Simulation summary

Q: What does PBEsol give for hcp Cd(0001) surface (film thickness 7.9 Å) (remark: doubtful: the k-mesh, or the interpolation on it, may be too coarse)?
A: The E$_{vac}$ − E$_{F}$ is 4.12 eV.
In the lab, Cd (P63/mmc) shows a work function of 4.1 eV (average value).